Within HSE06 + transition-state theory with a kT/h prefactor, an O vacancy near the interface of HfSiO4 on Si(001) (7.1 Å into the amorphous HfSiO4 from interface 1, the upper (001) face of Si against HfSiO4, total charge +1, reaction: H in the O vacancy → the vacancy + H on a nearby anion) (remark: one path at one site in one model; not checked against measurements) is found to have an order of magnitude, log10(k/s⁻¹), of the forward rate with zero-point vibrational energy correction at 125 °C of -19.0 and an order of magnitude, log10(k/s⁻¹), of the forward rate with zero-point vibrational energy correction at 400 °C of -5.7.